Computed values

Crystal, Functional, Shortest C–Ir bond length between adsorbate and surface [Å], Length of the longest C-C bond within the adsorbed species [Å]
adsorbed CH3CH2CHC on Ir(100), rev-vdW-DF2, 2.15, 1.53